Formula	Case	Theory	Remark	Result
α-cristobalite SiO₂(101) slab with 4.9 surface F per nm² plus 2 F in place of each of 3.7 O per nm²	surface area of 1.63 nm² per cell	r2SCAN+rVV10	from a provisional projection	mean ICOHP of the intact back bonds to O before the modification (surface Si bonded to 1 F of the added atoms) -9.07 eV; mean ICOHP of the intact back bonds to O after the modification (surface Si bonded to 1 F of the added atoms) -9.22 eV
initially bare MgO(100) with 5.7 O per nm² removed and 2 Br put in place of each	surface area of 1.41 nm² per cell	r2SCAN+rVV10	a rebuilt layer, which a real surface needn't reach; from a provisional projection	mean ICOHP of the intact back bonds to O before the modification (surface Mg bonded to 1 Br of the added atoms) -1.39 eV; mean ICOHP of the intact back bonds to O after the modification (surface Mg bonded to 1 Br of the added atoms) -1.48 eV
initially bare bixbyite In2O3(111), after replacing 5.1 O per nm² by S	1.78 nm² cell	r2SCAN+rVV10	from a provisional projection	mean ICOHP of the intact back bonds to O before the modification (surface In bonded to 2 S of the added atoms) -3.26 eV; mean ICOHP of the intact back bonds to O after the modification (surface In bonded to 2 S of the added atoms) -3.40 eV
hydroxylated monoclinic ZrO₂(1̄11) with 4.5×10¹⁴ bridging OH/cm², after adsorbing 6.0×10¹⁴ HCl/cm²	surface area of 1.33 nm² per cell	r2SCAN+rVV10	a rebuilt layer, which a real surface needn't reach; from a provisional projection	mean ICOHP of the intact back bonds to O before the modification (surface Zr bonded to 1 Cl of the added atoms) -3.93 eV; mean ICOHP of the intact back bonds to O after the modification (surface Zr bonded to 1 Cl of the added atoms) -4.02 eV
(010)-oriented β-Ga₂O₃ with a hydroxylated surface (5.8 terminal and 5.8 bridging OH/nm² before exchange) on which fluorine has displaced 8.7 OH/nm²	surface area of 1.37 nm² per cell	r2SCAN+rVV10	a rebuilt layer, which a real surface needn't reach; from a provisional projection	mean ICOHP of the intact back bonds to O before the modification (surface Ga bonded to 2 F of the added atoms) -4.82 eV; mean ICOHP of the intact back bonds to O after the modification (surface Ga bonded to 2 F of the added atoms) -4.77 eV
otherwise bare amorphous HfO₂ slab carrying 7.5 adsorbed HCl per nm²	surface area of 1.20 nm² per cell	r2SCAN+rVV10	a rebuilt layer, which a real surface needn't reach; from a provisional projection; one patch of a glass that a learned potential made	mean ICOHP of the intact back bonds to O before the modification (surface Hf bonded to 1 Cl of the added atoms) -4.74 eV; mean ICOHP of the intact back bonds to O after the modification (surface Hf bonded to 1 Cl of the added atoms) -4.62 eV
initially pristine α-Al₂O₃(0001) with HF adsorbed at 5.1 nm⁻²	surface area of 1.37 nm² per cell	r2SCAN+rVV10	a rebuilt layer, which a real surface needn't reach; from a provisional projection	mean ICOHP of the intact back bonds to O before the modification (surface Al bonded to 1 F of the added atoms) -6.15 eV; mean ICOHP of the intact back bonds to O after the modification (surface Al bonded to 1 F of the added atoms) -5.67 eV
pristine rutile SnO₂(110) after substitution of 2 Cl for each of 1.6 O/nm²	surface area of 1.29 nm² per cell	r2SCAN+rVV10	from a provisional projection; sensitive to the slab's thickness	mean ICOHP of the intact back bonds to O before the modification (surface Sn bonded to 1 Cl of the added atoms) -4.54 eV; mean ICOHP of the intact back bonds to O after the modification (surface Sn bonded to 1 Cl of the added atoms) -4.61 eV
surface obtained by adsorbing 1.7 HCl per nm² on the bare (101) face of anatase TiO₂	surface area of 1.16 nm² per cell	r2SCAN+rVV10	from a provisional projection	mean ICOHP of the intact back bonds to O before the modification (surface Ti bonded to 1 Cl of the added atoms) -4.78 eV; mean ICOHP of the intact back bonds to O after the modification (surface Ti bonded to 1 Cl of the added atoms) -3.98 eV
initially clean bixbyite Y₂O₃(111) with 0.5 O atoms per nm² each replaced by 2 Cl	surface area of 1.94 nm² per cell	r2SCAN+rVV10	from a provisional projection	mean ICOHP of the intact back bonds to O before the modification (surface Y bonded to 1 Cl of the added atoms) -3.67 eV; mean ICOHP of the intact back bonds to O after the modification (surface Y bonded to 1 Cl of the added atoms) -3.73 eV
otherwise bare amorphous InGaZnO₄ slab carrying 7.7 adsorbed HBr per nm²	surface area of 1.16 nm² per cell	r2SCAN+rVV10	a rebuilt layer, which a real surface needn't reach; from a provisional projection; one patch of a glass that a learned potential made	mean ICOHP of the intact back bonds to O before the modification (lifted surface In bonded to 3 Br of the added atoms) -5.23 eV; mean ICOHP of the intact back bonds to O after the modification (lifted surface In bonded to 3 Br of the added atoms) -3.56 eV
rearranged hydroxylated hexagonal La₂O₃(0001) surface with OH groups, after substitution of Br for 7.5 OH per nm²	surface area of 1.20 nm² per cell	r2SCAN+rVV10	a rebuilt layer, which a real surface needn't reach; from a provisional projection	mean ICOHP of the intact back bonds to O before the modification (surface La bonded to 2 Br of the added atoms) -3.27 eV; mean ICOHP of the intact back bonds to O after the modification (surface La bonded to 2 Br of the added atoms) -4.13 eV
H/ZnO(101̄0) (wurtzite, 17.9 H nm⁻² on the clean surface)	surface area of 1.34 nm² per cell	r2SCAN+rVV10	a rebuilt layer, which a real surface needn't reach; from a provisional projection	mean ICOHP of the intact back bonds to O before the modification (lifted surface Zn bonded to 2 H of the added atoms) -2.20 eV; mean ICOHP of the intact back bonds to O after the modification (lifted surface Zn bonded to 2 H of the added atoms) -2.09 eV